Computed values

When InAlBP3 (space group Imm2, No. 44) is calculated with TASK (remark: doubtful), the electron effective mass m* is 0.37 m0.

We ran DFT-LDA on a neutral Zr interstitial in Zr2TiGeO8 (space group I-4, No. 82) (24-atom cell) (remark: doubtful: a missing or small moment may come from starting with too little spin, or none) and found that its largest local spin magnetic moment μ_spin is 0.000 μB.

When Hf4Ir4Co2Ni2AlGa3 (space group Fmm2, No. 42) is calculated with r²SCAN (remark: doubtful: it includes the strain energy of another functional's geometry), the formation enthalpy is -0.8 eV per atom.

Experimentally, undoped BP (F-43m) has a band gap of 2.0 eV (298 K). We ran HSE on a Sn-on-B substitution in wurtzite boron monophosphide (space group P6_3mc, No. 186) (6.25% Sn) and found that its calculated maximum gap around the Fermi energy is 1.349 eV and its calculated energy separation between the highest filled and lowest empty states is 0.000 eV.

When RbGeO6I(11-20) (space group P312, No. 149) (10.1 Å film) is calculated with HSE, the EA is 4.5 eV.

When delta-vanadium mononitride is calculated with PBEsol+DMFT, the highest long-lived on-site d-electron moment in the paramagnetic (PM) phase is 0.415 μB, the largest instantaneous d-shell magnetic moment is 1.774 μB and the QP mass enhancement is 1.572.

When a neutral Si-site vacancy (site 6 of 8) in Si8Ge3Sn5 (space group P1, No. 1) (32-atom cell, from the pure elements) is calculated with HSE (remark: doubtful: it includes the strain energy of another functional's geometry), the formation energy E_f is 2.1 eV.

We ran r²SCAN on Rb substituting for Cs in Cs2ThBrI5 (space group I4mm) (1 in 8) and found that its substitutional energy is 0.3 eV.

We ran r²SCAN on TiNbNi2 (space group Imma, No. 74) and found that its formation enthalpy is -0.2 eV per atom.

We ran TASK on a (110)-oriented film of MgAuSb (about 11 Å thick (on the ordered crystal's own axes)) and found that its density of electronic states g(E) within roughly 0.2 eV on either side of the Fermi level is 0.167 states/eV per atom.

We ran DFT-LDA on K substituting for Sr in scheelite-type SrMoO4 (space group I41/a) (1 in 8) (remark: doubtful: it includes the strain energy of another functional's geometry) and found that its substitutional energy is 5.6 eV.

We ran DFT-LDA on MgHgTe2 (space group I-42d, No. 122) and found that its calculated maximum gap around the Fermi energy is 0.600 eV and its calculated energy separation between the highest filled and lowest empty states is 0.600 eV.

We ran MACE-MPA-0 (machine-learned potential) on CaRhIrSn2 (space group P4/nmm, No. 129) and found that its VRH shear modulus G is 16.31 GPa, its modulus of elasticity (Hill average) is 46.05 GPa, its C11 is 102.8 GPa, its C12 is 62.32 GPa, its C13 is 91.97 GPa and its C33 is 141.6 GPa.

When Sr4Mg5La(101) (space group P4/mmm, No. 123) (12.0 Å film) is calculated with r²SCAN, the specific surface energy is 0.7 J/m^2.

We ran r²SCAN on U2O2Te(101) (space group I4/mmm, No. 139) (7.4 Å film) and found that its largest local spin magnetic moment μ_spin is 2.740 μB.

As measured, undoped GeO2 (rutile, P42/mnm) has a band gap of 4.68 eV. When a Se-on-Ge substitution in rutile germanium oxide (12.5% Se) is calculated with evGW0@r2SCAN, the calculated maximum gap around the Fermi energy is 3.311 eV and the calculated energy separation between the highest filled and lowest empty states is 3.311 eV.